First-principles data

r2SCAN+rVV10//rev-vdW-DF2 predicts that the surface reaction Al(CH$_{3}$CH(CH$_{2}$)CH$_{3}$)3I(ads) + ScI$_{2}$(ads) → Al(CH$_{3}$CH(CH$_{2}$)CH$_{3}$)2I(ads) + Sc(CH$_{3}$CH(CH$_{2}$)CH$_{3}$)I2(ads) on Al$_{3}$Sc(111) with Al/Sc termination (remark: the same calculation in rev-vdW-DF2 missed its lab check; an adsorbate has partly split; the saddle is only one stage's, and another may be higher; the barrier may be too low, as DFT didn't follow the whole path; DFT didn't follow the whole path) has an activation barrier from the separately adsorbed reactants of 0.31 eV. r2SCAN+rVV10 predicts that a surface N atom (bonded to H and 2 Si; 0.3 Å below the adsorbate-free surface's top heavy atom) beside reacted HCl (split into Cl (on Si) and H (on N)) on clean β-Si$_{3}$N$_{4}$(0001) slab (adsorption density 0.67 nm⁻²) (remark: the surface is metastable, as it has a lower form; other products may be lower) has a bond length N-H of 1.01 Å, a shortest bond length N-Si of 1.71 Å and a longest bond length N-Si of 1.72 Å. ωB97M-V//ωB97X-D3(BJ) gives the reaction BCl$_{2}$(AsH$_{3}$)(g) + e⁻ → BCl$_{2}$⁺(g) + AsH$_{3}$(g) + 2e⁻ (remark: not checked against measurements) a thermochemical threshold energy at 0 K of 7.58 eV. RPBE + dilute-defect thermodynamics with r2SCAN vibrations predicts that a vacant Al site in intermetallic Ni$_{2}$Al$_{3}$ (P$\bar{3}$m1, no. 164) (Wyckoff multiplicity 1, site symmetry -3m.) (remark: the same calculation in r2SCAN missed its lab check on diffusion in compounds) has a log10 of the equilibrium concentration per lattice site at 400 °C (stoichiometric crystal) of -18.8, a log10 of the equilibrium concentration per lattice site at 400 °C (0.2 at.% excess Al) of -19.4 and a log10 of the equilibrium concentration per lattice site at 400 °C (0.2 at.% excess Ni) of -17.8.